{"formula": "Ni3Te", "sg": "I4/mmm", "xc": "r2SCAN+rVV10", "formation energy from the elements [eV per atom]": -0.04}
{"formula": "monoclinic ScV3O5", "sg": "Cm", "xc": "r2SCAN+U", "remark": "the magnetic order is undecided", "maximum atomic magnetic moment μ_max [μB]": 2.05, "saturation magnetisation μ_0M_s [T]": 0.00, "ferromagnetic stabilization energy relative to the lowest competing magnetic order [meV per magnetic atom]": -218.4}